Calculated properties

BEEF-vdW on rescaled rev-vdW-DF2 geometries gives diffusion of subsurface O toward the Ta(110) surface (1.6 O atoms/nm², from its most stable site up to 2.15 Å deep to that on the surface) an overall barrier (without zero-point energy) of 0.12 eV. DD-PBE0 on HSE06 geometries predicts that Ga on N's site in wurtzite GaN [P63mc] (charge 0, spin 1, about C3v symmetry, nucleus: Ga with 4 N at 1.95 to 1.96 Å, 3.73 Å from the atom with the most spin, mean of 3 alike) has a quadrupole coupling eQVzz/h of ⁶⁹Ga of 3.60 MHz and a net spin on the atom (in its Voronoi cell) of 0.000 electrons. CCSD(T)//ωB97X-D3(BJ) gives electron-attachment-induced dissociation of gaseous SeCl into Cl⁻ and a neutral selenium atom (remark: not checked against measurements) a thermochemical threshold energy at 0 K of -0.92 eV. r2SCAN+rVV10 predicts that centrosymmetric orthorhombic (Pbcn) HfO2 with Lu dopants on 6.25% and Nb dopants on 6.25% of the metal sites (stress-free, one quasi-random Hf28Lu2Nb2O64 cell) (remark: not checked against measurements) has an energy relative to the polar Pca21 phase of 63.0 meV per formula unit. TASK predicts that an O vacancy near the interface of SiO2 on Si3N4 (4.1 Å into the amorphous SiO2 from interface 2, at a site bonded to 2 Si) (remark: one site in one model; not converged with the cell's size; the same calculation in HSE06 missed its lab check) has an effective correlation energy U (charge +1) of 0.59 eV and an effective correlation energy U (charge 0) of 0.30 eV. optB88-vdW//rev-vdW-DF2 predicts that CH3CHCH2* → CH2CHCH2* + H* on Rh(111) precovered with 4.0 CH3C/nm² (1.01 nm² cell) (remark: the same calculation in rev-vdW-DF2 missed its lab check on clean surfaces' barriers; any barrier to entering the layer is left out) has an energy of the transition state relative to the gas-phase reactant of -0.61 eV. DFT (r2SCAN) gives an O atom (bonded to 2 In, 1 Ga and 1 Zn; 2.65 Å from the defect) at an O vacancy holding one H (charge -1; as H on metal; the missing O was bonded to 2 In, 1 Ga and 1 Zn; nearest metals In at 2.0 Å, Zn at 2.0 Å, Ga at 2.5 Å, In at 2.6 Å and Zn at 3.1 Å) in amorphous indium gallium zinc oxide with an atomic ratio of In:Ga:Zn = 1:3:6 (remark: not checked against measurements; a learned potential made the glass; the structure isn't a minimum in HSE06; metals trap two of the electrons, and in HSE06 such forms are almost never as stable as charge +1; includes a lasting rearrangement of the glass; without the cell's charged background, about 0.2 eV higher per unit of positive charge; with the core hole its sign may differ) an initial-state O 1s binding-energy shift (relative to its element's mean in the defect-free film) of -0.37 eV and an initial-state O 1s binding-energy shift (relative to the same atom without the defect) of 0.15 eV. DFT (r2SCAN) predicts that hexagonal tantalum nitride [#187] (WC-type structure, under a constant hydrostatic pressure of 4 GPa, in tension along [0001], other stresses relaxed, stress and strain counted from the hydrostatic state) (remark: past the first instability in r2SCAN) has a transverse strain (along [2-1-10], at 32.5% tensile strain) of -2.2 %, a transverse strain (along [2-1-10], at 35% tensile strain) of -2.2 % and a transverse strain (along [2-1-10], at 37.5% tensile strain) of -2.4 %.